Calculated properties

At the rev-vdW-DF2 level, the reaction Al(C2H5)2* + TiCl4* → Al(C2H5)2Cl* + TiCl3* on Al-terminated γ-TiAl(110) (remark: the program warned about an electronic state; a reactant or product has no intact minimum) shows a transition-state Ti–Cl bond length for the bond being broken of 4.00 Å, an Al-Cl separation at the saddle point for the nascent bond of 3.26 Å, an abs(ν_imag) at the TS, rigid slab of 57 cm^-1 and a Bader charge on the adsorbate in the transition state (net) of -2.30 e.